## β-Ga2O3, complex formed by a Li interstitial and a Li-on-Ga substitution, in its lowest form at each charge
r2SCAN results
remark: not checked against measurements
defect relaxation volume in charge state -1 at E_F = E_VBM: 7.2 Å³
relaxation volume in charge state -1 with the Fermi level at the conduction band minimum: 0.0 Å³
change in formation energy per unit tensile biaxial strain in the (001) plane for charge state -1 with the Fermi level at the valence band maximum: -173 meV/%
first derivative of the defect formation energy with respect to tensile strain, [100] uniaxial stress, q = -1, Fermi level pinned at the top of the valence band: -102 meV/%

## wurtzite BeO, vacant Be site, in its lowest form at each charge
HSE06 results
remark: not checked against measurements
defect relaxation volume in charge state -1 at E_F = E_VBM: 3.5 Å³
relaxation volume in charge state -1 with the Fermi level at the conduction band minimum: -4.5 Å³
change in formation energy per unit tensile biaxial strain in the (001) plane for charge state -1 with the Fermi level at the valence band maximum: -196 meV/%
first derivative of the defect formation energy with respect to tensile strain, [100] uniaxial stress, q = -1, Fermi level pinned at the top of the valence band: -74 meV/%

## RuAl (Pm-3m), F trapped at a vacancy of Ru, F next to 2 Al and 2 Ru
r2SCAN results
remark: rough, from a coarse k-mesh
relaxation volume ΔV_rel: 2.9 Å³

## 4H-CSi (P6_3mc), Ga interstitial, in the lowest form on its migration path
r2SCAN results
remark: a rival form or path lies close; not checked against measurements
defect relaxation volume in charge state +1 at E_F = E_VBM: 15.1 Å³
relaxation volume in charge state +1 with the Fermi level at the conduction band minimum: 15.5 Å³

## Ag (Fm-3m), Sn on Ag's site
RPBE results
remark: the same calculation in PBEsol missed its lab check
relaxation volume ΔV_rel: 5.6 Å³
dE_f/dε for biaxial strain in the (111) plane, tension positive: -30 meV/%
strain derivative of the defect formation energy under uniaxial tension along [100]: -4 meV/%

## hcp Ru (P63/mmc), Ge on Ru's site next to a vacancy of Ru, in the lowest form on its migration path
PBEsol results
remark: a rival form or path lies close; this method missed its lab check
relaxation volume ΔV_rel: -3.1 Å³

## β-N4Si3 (P6_3/m), Pd-on-Si substitution, in its lowest form at each charge
DD-r2SCAN results
remark: not checked against measurements
defect relaxation volume in charge state -2 at E_F = E_VBM: 13.6 Å³
relaxation volume in charge state -2 with the Fermi level at the conduction band minimum: 9.1 Å³

## bixbyite In2O3 (Ia-3), C on O's site next to F on O's site, in its lowest form at each charge
DD-r2SCAN results
remark: the pair may not be bound; not checked against measurements
defect relaxation volume in charge state +3 at E_F = E_VBM: 14.8 Å³
relaxation volume in charge state +3 with the Fermi level at the conduction band minimum: 31.9 Å³
minimum dE_f/dε over defect orientations for biaxial tensile strain in the (001) plane, q = +3, E_F at the VBM: -271 meV/%
max. slope of formation energy vs. (001) biaxial tensile strain across orientational variants of the defect, q = +3, E_F = VBM: -68 meV/%
dE_f/dε for uniaxial stress ∥ [110] (ε > 0 in tension, q = +3, E_F = E_VBM, min. over orientations): -104 meV/%
strain coefficient of the formation energy (tension positive) for uniaxial loading along [110] with free lateral relaxation, most positive over orientations, charge +3, Fermi level at E_V: 36 meV/%

## fcc Ir, In–vacancy pair, in the lowest form on its migration path
r2SCAN results
remark: the same calculation in PBEsol missed its lab check
relaxation volume ΔV_rel: -0.5 Å³

## w-AlN, complex formed by the N self-interstitial and a H interstitial, in its lowest form at each charge
HSE06 results
remark: not checked against measurements
defect relaxation volume for q = 0: 11.9 Å³
rate of change of formation energy with (001) in-plane biaxial tensile strain at charge 0: -173 meV/%
rate of change of the formation energy with uniaxial-stress tensile strain along [100], q = 0, lowest value over orientations: -87 meV/%
maximum ∂E_form/∂ε over orientations, uniaxial tension along [100] with lateral relaxation, charge state 0: -17 meV/%

## C (Fd-3m), Os on C's site, in its lowest form at each charge
r2SCAN results
defect relaxation volume for q = 0: 14.1 Å³
rate of change of formation energy with (001) in-plane biaxial tensile strain at charge 0: -707 meV/%
∂E_form/∂ε for [110] uniaxial loading with free lateral relaxation, tensile strain positive, charge 0: -349 meV/%

## Co (P63/mmc), interstitial H, ferromagnetic, most stable site, H next to 6 Co
RPBE results
remark: rough, from a coarse k-mesh
relaxation volume ΔV_rel: 1.8 Å³

## diamond-cubic Ge, Ge self-interstitial, in its lowest form at each charge
DD-r2SCAN results
defect relaxation volume for q = 0: 24.1 Å³
(dE_f/dε_∥)_min over orientations, (001) biaxial strain, tension positive, q = 0: -173 meV/%
maximum dE_f/dε over defect orientations for biaxial tensile strain in the (001) plane, charge state 0: -131 meV/%
rate of change of the formation energy with uniaxial-stress tensile strain along [110], q = 0, lowest value over orientations: -128 meV/%
maximum ∂E_form/∂ε over orientations, uniaxial tension along [110] with lateral relaxation, charge state 0: -41 meV/%

## rutile O2Sn, complex formed by a vacant O site and a N-on-O substitution, in its lowest form at each charge
r2SCAN results
remark: not checked against measurements
defect relaxation volume in charge state +2 at E_F = E_VBM: 3.7 Å³
relaxation volume in charge state +2 with the Fermi level at the conduction band minimum: 20.9 Å³

## Al3Zr (Pm-3m), vacant Al site
r2SCAN results
ΔV_rel, 216-site supercell: -3.3 Å³
distance from the vacancy to the nearest Al atom: 2.84 Å

## monoclinic O2Zr, Ag-on-Zr substitution, in its lowest form at each charge
HSE06 results
remark: not checked against measurements
defect relaxation volume in charge state -3 at E_F = E_VBM: 11.0 Å³
relaxation volume in charge state -3 with the Fermi level at the conduction band minimum: 12.8 Å³
change in formation energy per unit tensile biaxial strain in the (001) plane for charge state -3 with the Fermi level at the valence band maximum: -338 meV/%
first derivative of the defect formation energy with respect to tensile strain, [100] uniaxial stress, q = -3, Fermi level pinned at the top of the valence band: -159 meV/%

## α-quartz SiO2 (P3221), Cd on Si's site, in its lowest form at each charge
DD-r2SCAN results
remark: not checked against measurements
defect relaxation volume in charge state -2 at E_F = E_VBM: 23.2 Å³
relaxation volume in charge state -2 with the Fermi level at the conduction band minimum: -18.2 Å³
change in formation energy per unit tensile biaxial strain in the (001) plane for charge state -2 with the Fermi level at the valence band maximum: -114 meV/%
dE_f/dε for uniaxial stress ∥ [100] (ε > 0 in tension, q = -2, E_F = E_VBM, min. over orientations): -76 meV/%
strain coefficient of the formation energy (tension positive) for uniaxial loading along [100] with free lateral relaxation, most positive over orientations, charge -2, Fermi level at E_V: 5 meV/%

## Ni2Si (Pnma), Ge-on-Si substitution
r2SCAN results
ΔV_rel, 192-site supercell: 2.7 Å³
separation between the defect atom and its nearest Ni neighbour: 2.33 Å
Q_Bader(Ge), defect atom: 0.17 e

## wurtzite GaN (P6_3mc), K-on-Ga substitution, in its lowest form at each charge
DD-r2SCAN results
remark: not checked against measurements
defect relaxation volume in charge state -1 at E_F = E_VBM: 15.0 Å³
relaxation volume in charge state -1 with the Fermi level at the conduction band minimum: 9.0 Å³
change in formation energy per unit tensile biaxial strain in the (001) plane for charge state -1 with the Fermi level at the valence band maximum: -297 meV/%
dE_f/dε for uniaxial stress ∥ [100] (ε > 0 in tension, q = -1, E_F = E_VBM, min. over orientations): -105 meV/%
strain coefficient of the formation energy (tension positive) for uniaxial loading along [100] with free lateral relaxation, most positive over orientations, charge -1, Fermi level at E_V: -89 meV/%

## zincblende GeSi (F-43m), silicon–germanium divacancy, an ordered alloy, in its lowest form at each charge
DD-r2SCAN results
remark: the spin is unsure; not checked against measurements
defect relaxation volume in charge state -3 at E_F = E_VBM: -32.9 Å³
relaxation volume in charge state -3 with the Fermi level at the conduction band minimum: -25.0 Å³
minimum dE_f/dε over defect orientations for biaxial tensile strain in the (001) plane, q = -3, E_F at the VBM: 195 meV/%
max. slope of formation energy vs. (001) biaxial tensile strain across orientational variants of the defect, q = -3, E_F = VBM: 249 meV/%
dE_f/dε for uniaxial stress ∥ [110] (ε > 0 in tension, q = -3, E_F = E_VBM, min. over orientations): 70 meV/%
strain coefficient of the formation energy (tension positive) for uniaxial loading along [110] with free lateral relaxation, most positive over orientations, charge -3, Fermi level at E_V: 169 meV/%

## face-centered cubic Rh, Ta–vacancy pair, in the lowest form on its migration path
RPBE results
remark: a rival form or path lies close; the same calculation in PBEsol missed its lab check
relaxation volume ΔV_rel: -1.6 Å³

## theta-TaN (P-6m2), Ti on Ta's site next to a vacancy of Ta, in the lowest form on its migration path
PBEsol results
remark: not checked against measurements
relaxation volume ΔV_rel: -5.5 Å³
m_loc (solute): 0.0 μ_B
defect-induced change in total magnetic moment: 0.0 μ_B

## monoclinic HfO2 (P21/c), vacancy of Hf next to interstitial Li, in its lowest form at each charge
HSE06 results
remark: not checked against measurements
defect relaxation volume in charge state -1 at E_F = E_VBM: 1.2 Å³
relaxation volume in charge state -1 with the Fermi level at the conduction band minimum: 1.1 Å³
change in formation energy per unit tensile biaxial strain in the (001) plane for charge state -1 with the Fermi level at the valence band maximum: -31 meV/%
first derivative of the defect formation energy with respect to tensile strain, [100] uniaxial stress, q = -1, Fermi level pinned at the top of the valence band: -84 meV/%

## diamond cubic Si (Fd-3m), Sb on Si's site next to interstitial H, in its lowest form at each charge
HSE06 results
defect relaxation volume for q = 0: 13.1 Å³
rate of change of formation energy with (001) in-plane biaxial tensile strain at charge 0: -101 meV/%
rate of change of the formation energy with uniaxial-stress tensile strain along [110], q = 0, lowest value over orientations: -53 meV/%
maximum ∂E_form/∂ε over orientations, uniaxial tension along [110] with lateral relaxation, charge state 0: -41 meV/%

## sinoite (N2OSi2), complex formed by a vacant Si site and an O-on-N antisite defect, in its lowest form at each charge
DD-r2SCAN results
remark: not checked against measurements
defect relaxation volume in charge state -1 at E_F = E_VBM: -9.6 Å³
relaxation volume in charge state -1 with the Fermi level at the conduction band minimum: -19.7 Å³
change in formation energy per unit tensile biaxial strain in the (001) plane for charge state -1 with the Fermi level at the valence band maximum: 9 meV/%
first derivative of the defect formation energy with respect to tensile strain, [100] uniaxial stress, q = -1, Fermi level pinned at the top of the valence band: -40 meV/%

## Al3Sc (Pm-3m), Ar migration by the interstitial mechanism, at rest Ar takes a site of Al and pushes that atom out, at the highest saddle for diffusion in three dimensions, Ar next to 3 Al and 2 Sc, host Al displaced off the lattice sites
r2SCAN results
remark: rough, from a coarse k-mesh
relaxation volume ΔV_rel: 40.1 Å³

## AlNi (Pm-3m), S interstitial, another low site, S next to 4 Ni and 2 Al, 1.51 Å from the nearest ideal Al site
r2SCAN results
remark: rough, from a coarse k-mesh
relaxation volume ΔV_rel: 23.3 Å³

## fcc Cu, substitutional W dopant
RPBE results
remark: the same calculation in PBEsol missed its lab check
relaxation volume ΔV_rel: 5.1 Å³
dE_f/dε for biaxial strain in the (111) plane, tension positive: -52 meV/%
strain derivative of the defect formation energy under uniaxial tension along [100]: -7 meV/%

## rhombohedral perovskite AlLaO3, vacant La site, in its lowest form at each charge
HSEsol results
remark: rough, as the host's stress is far from linear; not checked against measurements
defect relaxation volume in charge state -2 at E_F = E_VBM: 0.0 Å³
relaxation volume in charge state -2 with the Fermi level at the conduction band minimum: 3.5 Å³

## fluorite-type CoSi2 (Fm-3m), Hf on Co's site
RPBE results
remark: not checked against measurements
relaxation volume ΔV_rel: 17.0 Å³
(dE_f/dε_∥)_min over orientations, (001) biaxial strain, tension positive: -415 meV/%
largest (most positive or least negative) strain derivative of the formation energy among defect orientations, (001) biaxial tension: 4 meV/%
strain derivative of the defect formation energy for uniaxial stress along [100] (tensile strain positive), minimum over defect orientations: -128 meV/%
strain derivative of the defect formation energy for uniaxial stress along [100] (tensile strain positive), maximum over defect orientations: 130 meV/%

## zincblende SZn (F-43m), N-on-S substitution, in its lowest form at each charge
DD-r2SCAN results
remark: not checked against measurements
defect relaxation volume in charge state -1 at E_F = E_VBM: -19.6 Å³
relaxation volume in charge state -1 with the Fermi level at the conduction band minimum: -29.5 Å³
change in formation energy per unit tensile biaxial strain in the (001) plane for charge state -1 with the Fermi level at the valence band maximum: 78 meV/%
first derivative of the defect formation energy with respect to tensile strain, [110] uniaxial stress, q = -1, Fermi level pinned at the top of the valence band: 40 meV/%

## hexagonal La2O3 (P-3m1), complex formed by a H interstitial and a Si-on-La substitution, in its lowest form at each charge
HSE06 results
remark: not checked against measurements
defect relaxation volume in charge state -2 at E_F = E_VBM: 9.1 Å³
relaxation volume in charge state -2 with the Fermi level at the conduction band minimum: 7.5 Å³
change in formation energy per unit tensile biaxial strain in the (001) plane for charge state -2 with the Fermi level at the valence band maximum: -109 meV/%
dE_f/dε for uniaxial stress ∥ [100] (ε > 0 in tension, q = -2, E_F = E_VBM, min. over orientations): -38 meV/%
strain coefficient of the formation energy (tension positive) for uniaxial loading along [100] with free lateral relaxation, most positive over orientations, charge -2, Fermi level at E_V: -3 meV/%